First-principles data

- α-cristobalite SiO2(101) with 4.9 single silanols per nm², band of the antisymmetric Hf-O stretch of O bonded to C and Hf (one mode per cell) at the reacting site after the step O-Hf(OMe)3* → O-HfH(OMe)2* + H2C=O (earlier: Hf(OMe)4 monomer binds at O-H and loses OMe as MeOH), 1.6 nm² cell: r²SCAN+rVV10 (remark: the product may have lower forms; less sure, as it couples to atoms that were held) proportion of the band due to the named motion 61 %